First-principles data

O vacancy in the near-interface region of SiO2 on strained Si0.75Ge0.25(001) (matched to Si), 2.0 Å into the amorphous SiO2 from interface 1, total charge +1, reaction: among the atoms of Si-H-Si, a step that breaks Si-H and forms Si-Si and O-H
functional: HISS
remark: one path at one site in one model; the products have a lower arrangement; not checked against measurements
energy change of the reaction (products minus reactants): 1.12 eV

Si3≡Si• dangling bond near the HfO2/Si(001) interface, 0.7 Å into the Si from interface 2, the lower (001) face of Si against HfO2, total charge 0, reaction: Si• + H2S → Si-SH + H
functional: r2SCAN+rVV10
remark: one path at one site in one model; the released atom ends up bonded, not free; the reactants have a lower arrangement; not checked against measurements
energy change of the reaction (products minus reactants): -0.77 eV